Computed values

PBE0-D3(BJ)//ωB97X-D3(BJ) gives the gas-phase silylation WBr5 + SiH4 → W(SiH3)Br4 + HBr (remark: not checked against measurements; strong spin-orbit coupling is left out) an enthalpy of reaction at 298 K of 62.6 kJ mol⁻¹. harmonic transition-state theory on optB88-vdW//rev-vdW-DF2 gives the reaction NbH(Cp)* → NbH* + (Cp)* on Si-terminated NbSi2(10-12) (remark: the same calculation in rev-vdW-DF2 missed its lab check on barriers; the surface itself rearranges; no saddle, and the path may rise further) a log10 of the reverse rate constant in s⁻¹ at 300 °C, per site at unit coverages of 8.2. rev-vdW-DF2 gives the Si-terminated ZrSi2(021) surface with an adsorbed layer of atomic oxygen (lattice constants c < a < b) (periodic surface cell of 0.92 square nanometres) (remark: not checked against measurements) an E_f per adsorbate at 1.1 nm⁻² (average, referenced to O2(g)) of -3.94 eV and an E_f per adsorbate at 4.4 nm⁻² (average, referenced to O2(g)) of -3.81 eV. RPBE//rev-vdW-DF2 gives RhCp(CO) adsorbed on Rh(211) (remark: the same calculation in rev-vdW-DF2 missed its lab check; some starts fell apart, so it may be short-lived) a ΔE_form (ref. Rh(s), CH4(g), H2O(g), H2(g)) of 6.66 eV.